| crystal | symmetry | method | formation energy [eV/atom] |
|---|---|---|---|
| LiCaSeCl | R3m | RPA@r2SCAN | -1.90 |